Crystal; Space group; Method; Result
NiAu2InO6; C2/c; r2SCAN+U shifted to the HSE06 gap; "static index of refraction (electronic only) 2.57; high-frequency dielectric constant 6.63; n(589 nm) 2.85; Δn(λ → ∞) 0.581; optical anisotropy Δn (589 nm) 0.692; direct absorption onset at α = 1 μm⁻¹ 2.26 eV"
RbKUS4; Cmcm; r2SCAN+rVV10 shifted to the HSE06 gap; "static index of refraction (electronic only) 2.58; high-frequency dielectric constant 6.65; n(589 nm) 1.96; Δn(λ → ∞) 0.232; optical anisotropy Δn (589 nm) 1.458; direct absorption onset at α = 1 μm⁻¹ 1.47 eV"
orthorhombic C4H9FNO3P; P2_12_12_1, No. 19; r2SCAN+rVV10 shifted to the HSE06 gap; "static index of refraction (electronic only) 1.59; high-frequency dielectric constant 2.52; n(589 nm) 1.60; Δn(λ → ∞) 0.012; optical anisotropy Δn (589 nm) 0.012; Abbe coefficient 76"
orthorhombic Hg2MoO3(SeO3); Pbcm, No. 57; r2SCAN shifted to the HSE06 gap; "static index of refraction (electronic only) 2.29; high-frequency dielectric constant 5.24; n(589 nm) 2.43; Δn(λ → ∞) 0.197; optical anisotropy Δn (589 nm) 0.293; Abbe coefficient 10"
monoclinic Fr2BaNb2O7; C2/m, No. 12; r2SCAN shifted to the HSE06 gap; "static index of refraction (electronic only) 2.06; high-frequency dielectric constant 4.25; n(589 nm) 2.11; Δn(λ → ∞) 0.098; optical anisotropy Δn (589 nm) 0.106; Abbe coefficient 27"
Cs2OsOCl5; I4mm; r2SCAN+rVV10 shifted to the HSE06 gap; "static index of refraction (electronic only) 1.87; high-frequency dielectric constant 3.50; n(589 nm) 1.91; Δn(λ → ∞) 0.024; optical anisotropy Δn (589 nm) 0.025; direct absorption onset at α = 1 μm⁻¹ 2.96 eV"
tetragonal YScV2O8; I-4m2, No. 119; r2SCAN shifted to the HSE06 gap; "static index of refraction (electronic only) 2.09; high-frequency dielectric constant 4.37; n(589 nm) 2.15; Δn(λ → ∞) 0.176; optical anisotropy Δn (589 nm) 0.192; Abbe coefficient 26"
triclinic Rb2Ni2UTe4; P-1, No. 2; r2SCAN+rVV10 shifted to the HSE06 gap; "static index of refraction (electronic only) 2.98; high-frequency dielectric constant 8.85; n(589 nm) 2.70; Δn(λ → ∞) 0.834; optical anisotropy Δn (589 nm) 0.562; direct absorption onset at α = 1 μm⁻¹ 1.45 eV"